Simulation summary

Crystal, Symmetry, Theory, Magnetic moment [μB per atom]
W2HI2Br3, Ama2, r²SCAN+U+rVV10, 0.00